{"formula": "SrCa2Te3", "sg": "P-3m1, no. 164", "case": "substitutional selenium on the tellurium site (Se_Te) (next to 3 Ca and 3 Sr), 1 of 12 replaced", "xc": "PBEsol", "substitution energy E_sub [eV]": -0.6}
{"formula": "Ta2Nb2C3", "case": "(11-20) thin film, thickness t ≈ 8 Å (ordered-cell indices), V substitution at the outermost Ta sites", "xc": "PBEsol", "mean NN distance [Å]": 2.071, "thickness t measured between outermost atomic centres [Å]": 6.258, "substituent–host nearest-neighbor distance in the film [Å]": 1.936}
{"formula": "BaPd4Bi2", "sg": "P4_2/mnm, no. 136", "case": "substitutional tin on the bismuth site (Sn_Bi), 1 of 8 replaced", "xc": "PET-OMat-S (machine-learned potential)", "substitution energy E_sub [eV]": -0.5}
{"formula": "Cs2AgIrCl6", "sg": "Fm-3m, no. 225", "case": "neutral copper interstitial defect (Cu_i), calculated in a cell of 30 atoms", "xc": "HSE06", "theoretical maximum gap around the Fermi energy [eV]": 1.806, "theoretical electronic gap between occupied and empty levels [eV]": 0.000}
{"formula": "(110) Li2MgIn surface", "sg": "Fm-3m, no. 225", "case": "11.7 Å slab", "xc": "r²SCAN", "mean NN distance [Å]": 2.852, "film thickness t from the outermost nuclear positions [Å]": 10.11, "minimum nearest-neighbour distance [Å]": 2.798}
{"formula": "Sc2IrBiO8", "sg": "Cmmm, no. 65", "case": "neutral antisite bismuth on the scandium sublattice (Bi_Sc), calculated in a cell of 24 atoms", "xc": "r²SCAN", "remark": "not the ground state; doubtful: the moment doesn't fit the electron count, so bands are partly filled on this k-mesh", "total magnetic moment per cell [μ_B]": 2.617, "maximum atom-resolved spin moment [μ_B]": 0.742}
{"formula": "2H-SiC", "case": "substitutional lead on the silicon site (Pb_Si), 4.17% Pb doping", "xc": "DSH", "theoretical maximum gap around the Fermi energy [eV]": 3.501, "theoretical electronic gap between occupied and empty levels [eV]": 3.501, "experiment": "undoped SiC (2H, P63mc): band gap = 3.2 eV"}
{"formula": "ScCoFeGe2", "sg": "I-4m2, no. 119", "xc": "PBEsol", "near-Fermi-level density of states (DOS, window half-width ≈ 0.4 eV) [states/eV per atom]": 0.794}